HfTiON2 (I4mm) was studied in r²SCAN, where its me* equals 0.42 m₀.